First-principles data

At the PBEsol on r2SCAN geometries level, glide on (111) with slip vector 1/2[1-10] in In1 P1 in F-43m (in the shuffle set, with 10×10²⁰ free electrons per cm³) (remark: not checked against measurements) shows an unstable stacking energy, atoms relaxed laterally as well as along the fault normal of 522 mJ/m².

At the PBEsol on r2SCAN geometries level, glide on (10-10) with slip vector 1/3[-12-10] in As1 Ga1 in P6_3mc (between atomic planes 2.31 Å apart) (remark: not checked against measurements) shows an unstable stacking energy, atoms relaxed only perpendicular to the fault plane of 1126 mJ/m².

According to LDA on r2SCAN geometries, shear displacement by [001] across the (110) plane in Al1 Ru1 in Pm-3m (remark: not checked against measurements; the true top may lie between two points) has an unstable stacking energy, atoms relaxed laterally as well as along the fault normal of 1059 mJ/m².

According to DFT (r2SCAN), glide on (111) with slip vector 1/6[11-2] in As1 B1 in F-43m (in the glide set) (remark: not checked against measurements) has an unstable stacking energy, atoms relaxed only perpendicular to the fault plane of 2486 mJ/m², a position of the unstable stacking fault as a fraction of the slip vector (normal relaxation only) of 0.5, a theoretical shear strength from the maximum slope of the γ-surface slip path, with relaxation only perpendicular to the slip plane of 43.23 GPa and a generalized stacking fault energy (GSFE) at the end of the slip path, relaxed only normal to the fault plane of 58.1 mJ/m².

According to LDA on r2SCAN geometries, shear displacement by [100] across the (001) plane in Si2 Zr1 in Cmcm (between atomic planes 1.83 Å apart, axes c < a < b) (remark: not checked against measurements) has an unstable stacking energy, atoms relaxed only perpendicular to the fault plane of 2105 mJ/m².

According to DFT (r2SCAN), slip by 1/3[1-100] on (0001) in Si in P63/mmc (in the glide set) (remark: not checked against measurements) has an unstable stacking energy, atoms relaxed only perpendicular to the fault plane of 1900 mJ/m², a position of the unstable stacking fault as a fraction of the slip vector (normal relaxation only) of 0.5, a theoretical shear strength from the maximum slope of the γ-surface slip path, with relaxation only perpendicular to the slip plane of 28.79 GPa and a generalized stacking fault energy (GSFE) at the end of the slip path, relaxed only normal to the fault plane of -45.2 mJ/m².

At the DFT (r2SCAN) level, glide on (111) with slip vector 1/6[11-2] in Al in Fm-3m (under 3% tensile strain along the plane's normal, counting the work against that constant stress) (remark: not checked against measurements) shows an unstable stacking energy, atoms relaxed only perpendicular to the fault plane of 179 mJ/m², a position of the unstable stacking fault as a fraction of the slip vector (normal relaxation only) of 0.63, a theoretical shear strength from the maximum slope of the γ-surface slip path, with relaxation only perpendicular to the slip plane of 2.76 GPa and a generalized stacking fault energy (GSFE) at the end of the slip path, relaxed only normal to the fault plane of 135 mJ/m².

According to DFT (r2SCAN), shear displacement by [010] across the (001) plane in Ag3 Sn1 in Pmmn (between atomic planes 1.70 Å apart, axes b < c < a) (remark: not checked against measurements) has an unstable stacking energy, atoms relaxed only perpendicular to the fault plane of 738 mJ/m², a position of the unstable stacking fault as a fraction of the slip vector (normal relaxation only) of 0.5 and a theoretical shear strength from the maximum slope of the γ-surface slip path, with relaxation only perpendicular to the slip plane of 5.18 GPa.

At the HSE06 on r2SCAN geometries level, slip by 1/6[11-2] on (111) in ZnS in F-43m (in the glide set, under 3% compressive strain along the plane's normal, counting the work against that constant stress) (remark: not checked against measurements) shows an unstable stacking energy, atoms relaxed only perpendicular to the fault plane of 890 mJ/m² and a generalized stacking fault energy (GSFE) at the end of the slip path, relaxed only normal to the fault plane of 10.5 mJ/m².

At the LDA on r2SCAN geometries level, glide on (111) with slip vector 1/6[11-2] in Ga1 P1 in F-43m (in the glide set, beside an intrinsic fault, as in twinning) (remark: not checked against measurements) shows a γ_usf above the defect-free crystal, relaxed only along the plane normal of 1500 mJ/m² and a generalized stacking fault energy (GSFE) at the end of the slip path, referenced to the perfect crystal, relaxed only normal to the fault plane of 34.4 mJ/m².

According to DFT (r2SCAN), glide on (111) with slip vector 1/2[1-10] in Al3 Sc1 in Pm-3m (between atomic planes 2.38 Å apart, under 2% compressive biaxial strain in the plane) (remark: not checked against measurements) has an unstable stacking energy, atoms relaxed only perpendicular to the fault plane of 1054 mJ/m², a position of the unstable stacking fault as a fraction of the slip vector (normal relaxation only) of 0.6, a theoretical shear strength from the maximum slope of the γ-surface slip path, with relaxation only perpendicular to the slip plane of 10.37 GPa and a generalized stacking fault energy (GSFE) at the end of the slip path, relaxed only normal to the fault plane of 606 mJ/m².

At the LDA on r2SCAN geometries level, glide on (0001) with slip vector 1/3[1-100] in O1 Zn1 in P6_3mc (in the glide set, under 3% tensile strain along the plane's normal, counting the work against that constant stress) (remark: not checked against measurements) shows an unstable stacking energy, atoms relaxed only perpendicular to the fault plane of 909 mJ/m² and a generalized stacking fault energy (GSFE) at the end of the slip path, relaxed only normal to the fault plane of 43.4 mJ/m².